Calculated properties

compound  system  method  remark  substitution energy (against bulk Ge and bulk Ta) [eV]
Ge on Ta's site in amorphous Ni50Ta50  mean over sites  r2SCAN  not checked against measurements; a learned potential made the glass; only 2 sites gave a value  -0.56